DFT results

crystal  case  functional  remark  unsigned quadrupolar coupling C_Q of the ²H nucleus, average of 30 sites [MHz]  min abs(C_Q) for ²H over 30 sites [MHz]  ²H C_Q magnitude (max. of 30 sites) [MHz]  site-to-site variation in the absolute ²H quadrupole coupling constant C_Q (1σ, 30 sites) [MHz]  size of the quadrupole coupling C_Q of ²H (mean over the 6 sites where it's bonded to 1 Ga and 1 Zn) [MHz]  size of the quadrupole coupling C_Q of ²H (mean over the 5 sites where it's bonded to 2 In) [MHz]
InGaZnO4 (amorphous)  H on metal at an O vacancy holding two H (charge 0)  HSE06 on r2SCAN geometries  such values missed their lab check, which had only other elements; a learned potential made the glass; some sites aren't minima in HSE06; some sites include a lasting rearrangement of the glass  0.065  0.033  0.105  0.020  0.079  0.053